reaction HCOOH* → HCO* + OH* on Ru(0001) precovered with 1.3 hfac per nm², 1.59 nm² cell, hfac: hexafluoroacetylacetonate by rev-vdW-DF2 (remark: this method missed its lab check on clean surfaces' barriers; the clean surface's cell may differ in width) -> E_TS(covered) − E_TS(clean), both relative to the gas phase -0.16 eV
reaction MoH2Cp2* → MoH2(Cp)* + (Cp)* on Mo(110) precovered with 1.7 (Cp) per nm², slab cell with a surface area of 1.75 nm² by rev-vdW-DF2 (remark: this method missed its lab check on clean surfaces' barriers; the clean surface was searched harder than the layer) -> E_TS(covered) − E_TS(clean), both relative to the gas phase 0.46 eV
silicon-assisted abstraction IrCl3* + Si* → IrCl2* + SiCl* on Ir(111) precovered with 7.8 Si per nm², slab cell with a surface area of 1.03 nm² by RPBE//rev-vdW-DF2 (remark: only an estimate, as no saddle converged; the clean surface's value is doubtful; the top lies below the separated reactants or products) -> E_TS(covered) − E_TS(clean), both relative to the gas phase -0.12 eV